| compound | space group | method | remark | net moment [μB/atom] |
|---|---|---|---|---|
| CeY3S6 | P21/m | r²SCAN | the magnetic order is undecided | 0.10 |
| monoclinic Nb$_3$Ni$_5$Sb$_5$ | C2, no. 5 | GGA-PBE | - | 0.00 |
| orthorhombic CsLa$_2$CuSe$_4$ | Cmcm, no. 63 | r²SCAN | - | 0.00 |
| orthorhombic K$_2$Mn$_3$Te$_4$ | C222, no. 21 | r²SCAN | - | 0.56 |
| tetragonal Tl$_2$MgSnTe$_4$ | I$\bar{4}$2m, no. 121 | r2SCAN+rVV10 | - | 0.00 |
| rhombohedral RbMgF$_3$ | R$\bar{3}$, no. 148 | r2SCANh | - | 0.00 |
| TlPb3PrTe5 | R3m | r²SCAN | 4f moments left out | 0.00 |
| Li2ZnO2 | I212121 | r²SCAN | - | 0.00 |
| orthorhombic K$_2$CoPd$_2$S$_4$ | Fmmm, no. 69 | r²SCAN | - | 0.00 |
| LiAgTe | I4/mmm | r2SCAN+rVV10 | - | 0.00 |
| tetragonal MnFe$_2$P | I$\bar{4}$, no. 82 | r²SCAN | - | 1.98 |
| hexagonal Lu$_2$Rh$_9$B$_6$ | P6/mmm, no. 191 | r²SCAN | - | 0.00 |